DFT results

Mg2CdSe2S (space group Cmc21) was studied in MACE-MPA-0 (machine-learned potential), where its aggregate shear-wave velocity VS equals 2.116 km s⁻¹ and its elastic Debye temperature θD equals 236.5 K.

Within PBEsol, Na3LiH4 (space group Pm-3m) is found to have an aggregate shear-wave velocity VS of 4.201 km s⁻¹ and an elastic Debye temperature θD of 593.1 K.

Within r2SCAN, SnSi7Ge3C5 (space group #8) is found to have an aggregate shear-wave velocity VS of 4.314 km s⁻¹ and an elastic Debye temperature θD of 583.9 K.

Within PET-MAD-S 1.6+D3(BJ) (machine-learned potential), HgCd3Mg2Te6 (space group #5) is found to have an aggregate shear-wave velocity VS of 1.438 km s⁻¹ and an elastic Debye temperature θD of 148.9 K.